First-principles data

| Formula | Space group | System | Theory | Remark | Result | experiment |
|---|---|---|---|---|---|---|
| BZT (barium zinc tantalate) | - | - | r2SCAN+rVV10 | - | density 8.00 g/cm³; energy above competing phases -53 meV/atom; cohesive energy 6.56 eV/atom | density 7.944 g/cm³ (hexagonal perovskite, ceramic, X-ray density) |
| BaIn2P2 | P21/m | - | r2SCAN+rVV10 | - | energy of formation -0.8 eV per atom | - |
| SmGa3(BO3)4 | R32 | - | HSE06 | 4f levels left out | theoretical band gap 6.7 eV | - |
| Ge3AsP2 | C2/m | - | strained cells' levels (r2SCAN, without spin-orbit coupling) | - | electrons' deformation potential 2.9 eV | - |
| CaBi2 | Cmcm | - | r2SCAN | - | energy of formation -0.6 eV per atom | - |
| GeTeS | P21/c | - | r2SCAN+D4 | - | net moment 0.0 μB per atom | - |
| K2SnSe3 | P-1 | - | r2SCAN+rVV10 | - | lattice thermal conductivity along a at 300 K by the Boltzmann equation in r2SCAN 0.60 W/(m K); lattice thermal conductivity along b at 300 K by the Boltzmann equation in r2SCAN 0.59 W/(m K); lattice thermal conductivity along c at 300 K by the Boltzmann equation in r2SCAN 0.67 W/(m K); free path beyond which half of the heat is carried at 300 K by the Boltzmann equation in r2SCAN 9.8 nm; mean lattice thermal conductivity with one isotope of each element at 300 K by the Boltzmann equation in r2SCAN 0.63 W/(m K); share of the heat-carrying phonons' scattering that is by four-phonon collisions at 300 K by the Boltzmann equation in r2SCAN 15.0 % | - |
| double perovskite La2MgZrO6 | - | - | DD-r2SCANH with spin-orbit coupling | - | theoretical band gap 6.9 eV | - |
| Cu2MgSiTe3S | Cm | - | r2SCAN+rVV10 | - | density 4.97 g/cm³; energy above competing phases 88 meV/atom; cohesive energy 3.59 eV/atom | - |
| 211 MAX phase vanadium aluminum carbide | - | - | r2SCAN | - | density 4.95 g/cm³; energy above competing phases -43 meV/atom; cohesive energy 5.73 eV/atom; states at Fermi level 0.59 per eV per atom | density 4.87 g/cm³ (theoretical density from lattice parameters) |
| Y4As3 | R-3m | - | r2SCAN+rVV10 | - | bulk modulus 65 GPa | - |
| CuAlSeS | I212121 | (101) surface plane | r2SCAN | - | surface energy 0.5 J/m² | - |
| Co3Pt5 | Cmmm | - | r2SCAN | - | largest atomic moment 2.24 μB; magnetisation 0.85 T; size of the spin polarisation at Fermi level 42 %; lead of parallel spins over the best other order 11 meV per magnetic atom | - |
| SrNi2Ir3 | P6/mmm | - | PBEsol | - | energy of formation -0.1 eV per atom | - |
| ZnGeTeO6 | P312 | - | the Bethe-Salpeter equation (on r2SCAN's bands, from G0W0's gap) | - | theoretical photon energy of the first bright exciton (counted from G0W0's gap) 4.49 eV | - |
| fergusonite lanthanum niobate | - | temperature: 300 | HSE06 | - | lattice thermal conductivity in its best direction at 300 K by the Boltzmann equation in HSE06 3.45 W/(m K); mean lattice thermal conductivity with one isotope of each element at 300 K by the Boltzmann equation in HSE06 3.31 W/(m K); share of the heat-carrying phonons' scattering that is by four-phonon collisions at 300 K by the Boltzmann equation in HSE06 5.7 %; free path beyond which half of the heat is carried at 300 K by the Boltzmann equation in HSE06 9.4 nm; lattice thermal conductivity along a at 300 K by the Boltzmann equation in HSE06 3.45 W/(m K); lattice thermal conductivity along b at 300 K by the Boltzmann equation in HSE06 3.45 W/(m K) | - |